Mo<sub>4</sub>Cr<sub>3</sub> (I4/mmm)
functional: r2SCAN
energy of formation: 0.14 eV/atom

CoRh<sub>7</sub> (Fm-3m)
functional: r2SCAN
energy of formation: 0.01 eV/atom

CrAu<sub>3</sub> (Pmmn)
functional: r2SCAN
energy of formation: -0.09 eV/atom

Ca<sub>2</sub>MgPd<sub>3</sub>Sb<sub>4</sub> (P-4m2)
functional: r2SCAN
energy of formation: -0.75 eV/atom

MnCr<sub>2</sub>Te<sub>4</sub> (Fdd2)
functional: r2SCAN
energy of formation: -0.43 eV/atom

NpSe<sub>4</sub>Cl<sub>6</sub> (P-1)
functional: r²SCAN+rVV10
energy of formation: -1.13 eV/atom

Y<sub>2</sub>CuAuAl<sub>6</sub> (P4mm)
functional: r2SCAN
energy of formation: -0.57 eV/atom

Li<sub>4</sub>CrTaO<sub>6</sub> (C2)
functional: r²SCAN+U
energy of formation: -2.65 eV/atom

Ti<sub>3</sub>Mn (Cmcm)
functional: r2SCAN
energy of formation: -0.04 eV/atom

Rb<sub>2</sub>HgBr<sub>3</sub>Cl (Immm)
functional: r²SCAN+rVV10
energy of formation: -1.45 eV/atom

BiNbO<sub>4</sub> (C2/c)
functional: r2SCAN
energy of formation: -2.17 eV/atom

NbCoRh<sub>2</sub> (P4/mmm)
functional: r2SCAN
energy of formation: -0.40 eV/atom

Pb<sub>2</sub>CuNpO<sub>8</sub> (C2/m)
functional: r2SCAN
energy of formation: -1.56 eV/atom

KAtO<sub>3</sub> (R3m)
functional: r2SCAN
energy of formation: -0.98 eV/atom

NiZn<sub>8</sub>Ga<sub>2</sub> (C2/m)
functional: r2SCAN
energy of formation: -0.01 eV/atom

C<sub>9</sub>H<sub>17</sub>B<sub>10</sub>NO (P-1)
functional: r²SCAN+rVV10
energy of formation: -0.13 eV/atom

V<sub>2</sub>RuGa (Immm)
functional: r2SCAN
energy of formation: -0.34 eV/atom

Hf<sub>4</sub>Co<sub>2</sub>Al<sub>5</sub> (P2/m)
functional: r2SCAN
energy of formation: -0.41 eV/atom

La<sub>3</sub>Co<sub>2</sub>In<sub>3</sub> (P-62m)
functional: r2SCAN
energy of formation: -0.29 eV/atom

Gd<sub>6</sub>FeCl<sub>10</sub> (P-1)
functional: r²SCAN+rVV10
energy of formation: -2.14 eV/atom

Ti<sub>3</sub>Cr<sub>2</sub>Ge<sub>3</sub> (P6<sub>3</sub>/mcm)
functional: r2SCAN
energy of formation: -0.47 eV/atom

CuZn<sub>8</sub> (I4/mmm)
functional: r2SCAN
energy of formation: 0.01 eV/atom

Cu3Ag (P4/mmm)
functional: r2SCAN
energy of formation: 0.08 eV/atom

La<sub>2</sub>AgS<sub>4</sub> (P2<sub>1</sub>/c)
functional: r2SCAN
energy of formation: -1.84 eV/atom